Within r²SCAN, the (10-13) surface of Ti3Ge2N2 [P-3m1] is found to have a work function of 3.8 eV.

Within r²SCAN, the (221) surface of L12 triiron aluminide is found to have a work function of 4.3 eV.

Within r²SCAN, the (110) surface of ScCoRhGa [#216] is found to have a work function of 4.1 eV.

Within r²SCAN, the (0001) surface of GaNb3O6 [#193] is found to have a work function of 5.3 eV.

The (0001) surface of YI2 [#164] was studied in r2SCAN+rVV10, where its work function equals 3.2 eV.

Within r²SCAN, the (112) surface of Pd3Pb3Bi4 [P4/m] is found to have a work function of 4.1 eV.

The (201) surface of TiFeSb [#62] was studied in r²SCAN, where its work function equals 4.0 eV.

The (10-1) surface of AgCu2O4 [#14] was studied in r²SCAN, where its work function equals 6.0 eV.